{"compound": "transfer of CH3 from adsorbed Mo(CH3) to the Mo(110) surface, leaving a Mo adatom", "method": "rev-vdW-DF2", "remark": "this method missed its lab check", "activation barrier from the adsorbed reactant [eV]": 0.05}
{"compound": "gas-phase reaction TiF(OMe)3 → TiF(OMe)2 + OMe", "method": "a collision-limit estimate on ωB97M(2)//PBE0-D3(BJ)", "remark": "not checked against measurements", "log10 of an upper bound on the high-pressure rate constant in s⁻¹ (200 °C)": -23.9, "log10 of an upper bound on the high-pressure rate constant in s⁻¹ (300 °C)": -16.2, "log10 of an upper bound on the high-pressure rate constant in s⁻¹ (400 °C)": -10.8}
{"compound": "AlN", "space_group": "P63mc", "system": "ordered alloy with P on 1 of 8 N sites, wurtzite structure, neutral Al8N7P cell of symmetry P3m1, in shear on (10-10) along [-12-10], other stresses relaxed", "method": "r²SCAN", "strain energy (at 1.4% shear strain) [meV/atom]": 0.8, "strain energy (at 3.5% shear strain) [meV/atom]": 4.8, "strain energy (at 7% shear strain) [meV/atom]": 18.8, "strain energy (at 10.5% shear strain) [meV/atom]": 41.2, "strain energy (at 14% shear strain) [meV/atom]": 70.6, "strain energy (at 17.5% shear strain) [meV/atom]": 104.7}
{"compound": "amorphous Al2O3 with 7.2 OH/nm²", "system": "reaction [C6H6N]* + GaMe3 → Me* + [C6H6N]GaMe2 (GaMe3 = trimethylgallium) at a full inhibitor layer of aniline (bound by aniline + OH* → C6H6N* + H2O; 4.5 per nm²), less one molecule per cell,, 1.11 nm² slab cell, gas phase at 10 Pa", "method": "transition-state theory on rev-vdW-DF2//r²SCAN+rVV10", "remark": "not checked against measurements; an unconfirmed saddle; one patch of a glass that a learned potential made; the slab has a lower form; with estimated vibrations", "log10 of the net rate per site in s⁻¹, ignoring competing reactions (150 °C)": -9.8, "log10 of the net rate per site in s⁻¹, ignoring competing reactions (250 °C)": -8.6, "log10 of the net rate per site in s⁻¹, ignoring competing reactions (350 °C)": -7.7}